(010) Ag$_3$Al$_2$Zn$_3$ surface (space group C2/m), t$_{film}$ = 4.6 Å; hybrid DFT (HSE06) (remark: doubtful: it includes the strain energy of another functional's geometry); surface energy 0.73 J/m²
NTi$_2$Zn MAX phase, substitutional C impurity at the N site, substituted fraction x = 1/8; MACE-MPA-0 (machine-learned potential); substitutional energy 1.86 eV
Mg2Cd2STe3 (space group Cm), (010) surface, 8.9 Å film; DFT (PBEsol); calculated band gap E$_g$ 1.95 eV
wurtzite CdSe (space group P6$_3$mc); AM05; calculated largest spacing between adjacent energy levels near the Fermi level 0.532 eV; calculated energy gap between occupied and unoccupied states 0.532 eV; vs expt.: band gap 1.7 eV (bulk)
Mg2Si (space group Pnma); HSE12s; density of states within about 0.4 eV of the Fermi energy 0.142 states/eV per atom
Cd5Se2Te3 (space group Imm2), (100) surface, 9.0 Å film; PBEsol+D3(BJ); EA 3.99 eV
CrNi$_6$Sb (space group P4/mmm), neutral vacancy on the Ni sublattice (next to 4 Cr and 8 Ni), supercell size: 32 atoms, reference: pure elements; r2SCAN+rVV10 (remark: doubtful: it includes the strain energy of another functional's geometry); formation enthalpy 2.09 eV
Co$_2$NiPd (space group P3m1), substitutional Cu impurity at the Pd site (next to 3 Co and 9 Pd), 12.5% Cu-doped; DFT (r2SCAN); lattice constant a 2.563 Å; c 16.56 Å; average nearest-neighbor distance at the 12-coordinate dopant site 2.636 Å; volume change per atom -1.296 %
6H-SiC (space group P63mc), O substituting for C (site 3 of 3), 1 in 24; SevenNet-l3i5 (machine-learned potential) (remark: doubtful: the cell, or its vacuum, may be too small for this result); substitutional energy -1.37 eV
Ba$_3$O$_9$W$_2$ (space group R-3c), substitutional Zn impurity at the W site, substituted fraction x = 1/4; PBE0 (remark: doubtful: the run may have ended in a false, metastable or unconverged electronic or spin state); calculated largest spacing between adjacent energy levels near the Fermi level 2.220 eV; calculated energy gap between occupied and unoccupied states 0.000 eV
O$_6$SnTi$_2$ (space group P-31m), substitutional In impurity at the Ti site, substituted fraction x = 1/6; PBE0 (remark: doubtful: the moment doesn't fit the electron count, so bands are partly filled on this k-mesh); calculated largest spacing between adjacent energy levels near the Fermi level 3.512 eV; calculated energy gap between occupied and unoccupied states 0.000 eV; net magnetic moment of the simulation cell (spin only) 0.750 Bohr magnetons; highest spin moment of any atom 0.082 Bohr magnetons
(110) Pt$_2$RhTi$_3$ surface (space group P4/mmm), t$_{film}$ = 8.0 Å; WC; calculated band gap E$_g$ 0.00 eV
Ba$_2$O$_9$PbSc$_4$ (space group R-3m); B1WC (remark: doubtful: it includes the strain energy of another functional's geometry); ΔH$_{mix}$ relative to Ba$_3$Sc$_4$O$_9$ (R-3m) and Pb$_3$Sc$_4$O$_9$ (R-3m) 27.84 meV per atom
Pd3Ag13 (space group Amm2), Zn substituting for Ag (site 4 of 7), 1 in 26; DFT (r2SCAN); density of states within about 0.4 eV of the Fermi energy 0.259 states/eV per atom
Ge$_2$PdY$_2$ (space group P4/mbm); DFT (r2SCAN); lattice constant a 6.873 Å; c 4.367 Å
InTi$_2$ (space group I4/mmm), substitutional Zr impurity at the Ti site, substituted fraction x = 1/18; DFT (PBEsol); lattice constant a 3.326 Å; c 9.856 Å; average nearest-neighbor distance at the 14-coordinate dopant site 3.076 Å; volume change per atom 1.424 %
C$_4$Mo$_5$N$_4$Ta$_3$ (space group Cm), substitutional B impurity at the C site (site 3 of 3), substituted fraction x = 1/8; DFT (r2SCAN); lattice constant a 10.10 Å; lattice constant b 5.878 Å; c 5.734 Å; average nearest-neighbor distance at the 6-coordinate dopant site 2.230 Å; volume change per atom 0.616 %
CuMgRhSn (space group F-43m); hybrid DFT (HSE06); density of states within about 0.4 eV of the Fermi energy 0.321 states/eV per atom
(110) CrRu$_4$Ti$_3$ surface (space group P4/mmm), t$_{film}$ = 4.3 Å; DFT (r2SCAN) (remark: doubtful); mean nearest-neighbour (NN) spacing 2.504 Å; geometric slab thickness excluding atomic radii 2.276 Å; min. internuclear distance 2.481 Å
Br$_6$Ca$_2$KNa (space group R3); PBEsol+D3; ΔH$_f$ -2.27 eV atom⁻¹
(110) CoCu$_4$Ni$_5$ surface (space group P4/mmm), t$_{film}$ = 5.2 Å; hybrid DFT (HSE06) (remark: doubtful: the cells may be in different spin or electronic states, so their differences needn't come from the stated change); density of states within about 0.2 eV of the Fermi energy 0.202 states/eV per atom; near-E$_F$ spin polarization 3.34 %; highest spin moment of any atom 2.250 Bohr magnetons
YSc2N3 (space group P4/nmm); PET-OMAD-S (machine-learned potential); cell volume per atom 12.3 Å³/atom
(11-20) NSc$_2$ surface (space group P6$_3$mc), t$_{film}$ = 8.0 Å; HISS; density of states within about 0.2 eV of the Fermi energy 0.715 states/eV per atom
La$_4$Te$_7$ (space group Cmm2), neutral vacancy on the Te sublattice (5-fold site), La-rich limit, 33-atom supercell; r2SCAN+D3(BJ)-ATM (remark: doubtful: it includes the strain energy of another functional's geometry); formation enthalpy 1.17 eV